When lithium metagallate (Cm, monoclinic) is calculated with PBEsol-1/2, the difference between the minimum direct gap and the fundamental gap in PBEsol-1/2 is 0.00 eV. We ran PBEsol-1/2 on tetragonal Cs2HgSnTe4 (I-42m) and found that its difference between the minimum direct gap and the fundamental gap in PBEsol-1/2 is 0.31 eV.